Calculated properties

According to DFT-r2SCAN, ordered Cd0.75Zn0.25O in Pmn21 has an electric field gradient (EFG) V_zz at zinc nuclei of 0.61 ×10²¹ V/m², an electric field gradient asymmetry η at the zinc nucleus of 0.12, a modulus of the zinc nuclear quadrupole coupling e²Qq/h of 1.80 MHz and a highest zero-field quadrupole resonance frequency of the Zn nuclei of 0.537 MHz.
According to DFT-r2SCAN, Na2FeN2 in Ibam has an electric field gradient (EFG) V_zz at nitrogen nuclei of -2.69 ×10²¹ V/m², an electric field gradient asymmetry η at the nitrogen nucleus of 0.66, a modulus of the nitrogen nuclear quadrupole coupling e²Qq/h of 1.33 MHz and a highest zero-field quadrupole resonance frequency of the N nuclei of 1.22 MHz.
At the r²SCAN+rVV10 level, C14H8Cl4N2OS in P-1 shows an electric field gradient (EFG) V_zz at oxygen nuclei of 16.9 ×10²¹ V/m², an electric field gradient asymmetry η at the oxygen nucleus of 0.64, a modulus of the oxygen nuclear quadrupole coupling e²Qq/h of 10.5 MHz, a highest zero-field quadrupole resonance frequency of the O nuclei of 2.94 MHz, an electric field gradient (EFG) V_zz at sulfur nuclei of -17.6 ×10²¹ V/m² and an electric field gradient asymmetry η at the sulfur nucleus of 0.14.
According to DFT-r2SCAN, Y5Rh2Ir in Pbam has an electric field gradient (EFG) V_zz at rhodium nuclei of -2.78 ×10²¹ V/m² and an electric field gradient asymmetry η at the rhodium nucleus of 0.67.
At the r²SCAN+rVV10 level, Cs2PbICl3 in I4mm shows an electric field gradient (EFG) V_zz at lead nuclei of -10.2 ×10²¹ V/m², an electric field gradient asymmetry η at the lead nucleus of 0.00, an electric field gradient (EFG) V_zz at iodine nuclei of 10.9 ×10²¹ V/m², an electric field gradient asymmetry η at the iodine nucleus of 0.00, a modulus of the iodine nuclear quadrupole coupling e²Qq/h of 182 MHz and a highest zero-field quadrupole resonance frequency of the I nuclei of 54.5 MHz.
According to DFT-r2SCAN, Cu3O2(BO3) in P21/c has an electric field gradient (EFG) V_zz at boron nuclei of 2.48 ×10²¹ V/m², an electric field gradient asymmetry η at the boron nucleus of 0.05, a modulus of the boron nuclear quadrupole coupling e²Qq/h of 2.44 MHz and a highest zero-field quadrupole resonance frequency of the B nuclei of 1.22 MHz.
At the DFT-r2SCAN level, HfPdAs2 in P4/nmm shows an electric field gradient (EFG) V_zz at hafnium nuclei of -4.26 ×10²¹ V/m², an electric field gradient asymmetry η at the hafnium nucleus of 0.00, a modulus of the hafnium nuclear quadrupole coupling e²Qq/h of 347 MHz and a highest zero-field quadrupole resonance frequency of the Hf nuclei of 74.4 MHz.
According to DFT-r2SCAN, calcium tungstate in I41/a has an electric field gradient (EFG) V_zz at oxygen nuclei of 2.41 ×10²¹ V/m², an electric field gradient asymmetry η at the oxygen nucleus of 0.46, a modulus of the oxygen nuclear quadrupole coupling e²Qq/h of 1.49 MHz and a highest zero-field quadrupole resonance frequency of the O nuclei of 0.432 MHz.
According to DFT-r2SCAN, YZnSi in P63/mmc has an electric field gradient (EFG) V_zz at silicon nuclei of 0.09 ×10²¹ V/m² and an electric field gradient asymmetry η at the silicon nucleus of 0.00.
According to r²SCAN+U, Y2CuB4O10 in P21/c has an electric field gradient (EFG) V_zz at yttrium nuclei of 8.36 ×10²¹ V/m², an electric field gradient asymmetry η at the yttrium nucleus of 0.36, an electric field gradient (EFG) V_zz at copper nuclei of -17.4 ×10²¹ V/m², an electric field gradient asymmetry η at the copper nucleus of 0.45, a modulus of the copper nuclear quadrupole coupling e²Qq/h of 92.3 MHz and a highest zero-field quadrupole resonance frequency of the Cu nuclei of 47.7 MHz.
At the DFT-r2SCAN level, MgAu8Al2 in P-1 shows an electric field gradient (EFG) V_zz at magnesium nuclei of 2.18 ×10²¹ V/m², an electric field gradient asymmetry η at the magnesium nucleus of 0.22, a modulus of the magnesium nuclear quadrupole coupling e²Qq/h of 10.5 MHz, a highest zero-field quadrupole resonance frequency of the Mg nuclei of 3.11 MHz, an electric field gradient (EFG) V_zz at aluminum nuclei of -0.83 ×10²¹ V/m² and an electric field gradient asymmetry η at the aluminum nucleus of 0.60.
At the DFT-r2SCAN level, SrPt2GeSi in P4/nmm shows an electric field gradient (EFG) V_zz at strontium nuclei of 0.80 ×10²¹ V/m², an electric field gradient asymmetry η at the strontium nucleus of 0.00, a modulus of the strontium nuclear quadrupole coupling e²Qq/h of 5.91 MHz, a highest zero-field quadrupole resonance frequency of the Sr nuclei of 0.985 MHz, an electric field gradient (EFG) V_zz at germanium nuclei of -0.55 ×10²¹ V/m² and an electric field gradient asymmetry η at the germanium nucleus of 0.00.
According to r²SCAN+rVV10, Ba4GaSb4 in P42/nmc has an electric field gradient (EFG) V_zz at barium nuclei of -3.69 ×10²¹ V/m², an electric field gradient asymmetry η at the barium nucleus of 0.72, a modulus of the barium nuclear quadrupole coupling e²Qq/h of 21.1 MHz, a highest zero-field quadrupole resonance frequency of the Ba nuclei of 11.4 MHz, an electric field gradient (EFG) V_zz at gallium nuclei of 0.66 ×10²¹ V/m² and an electric field gradient asymmetry η at the gallium nucleus of 0.00.
At the r²SCAN+rVV10 level, Cs3NaPt2(CN)8·3H2O in C2/c shows an electric field gradient (EFG) V_zz at sodium nuclei of -1.11 ×10²¹ V/m², an electric field gradient asymmetry η at the sodium nucleus of 0.53, a modulus of the sodium nuclear quadrupole coupling e²Qq/h of 2.80 MHz and a highest zero-field quadrupole resonance frequency of the Na nuclei of 1.46 MHz.
According to r²SCAN+rVV10, RbTlHgCl6 in P312 has an electric field gradient (EFG) V_zz at chlorine nuclei of -11.6 ×10²¹ V/m², an electric field gradient asymmetry η at the chlorine nucleus of 0.78, a modulus of the chlorine nuclear quadrupole coupling e²Qq/h of 23.0 MHz and a highest zero-field quadrupole resonance frequency of the Cl nuclei of 12.6 MHz.
At the r²SCAN+rVV10 level, Rb6AuI3Cl2 in C2/m shows an electric field gradient (EFG) V_zz at chlorine nuclei of -0.73 ×10²¹ V/m², an electric field gradient asymmetry η at the chlorine nucleus of 0.38, a modulus of the chlorine nuclear quadrupole coupling e²Qq/h of 1.44 MHz and a highest zero-field quadrupole resonance frequency of the Cl nuclei of 0.735 MHz.